Calculated properties

At the r²SCAN on r²SCAN+rVV10 geometries level, a surface Zn atom (bonded to 3 O, and to O of the adsorbate; level with the adsorbate-free surface's top heavy atom) beside reacted acetic acid (split into C2H3O2 (on Zn) and H (on O)) on bare wurtzite ZnO(10-10) (coverage 0.75 per nm²) (remark: other products may be lower) shows a net Bader charge of the zinc atom in the ground state of 1.31 e and a Bader charge on Zn in the core-hole state, including the charge of the hole of 1.91 e.